180° polarization domain wall on the (010) plane of orthorhombic HfO₂ (space group No. 29, Pca2_1), with the tetragonal pattern kept and the polar layers in register, strained across the polar axis by 0% along a and -3% along b by LDA on r2SCAN+rVV10 geometries (remark: not checked against measurements) -> domain wall energy per unit area 537 mJ/m², barrier for the whole wall to move one step, with oxygen staying in its cation tetrahedron 73.3 mJ/m²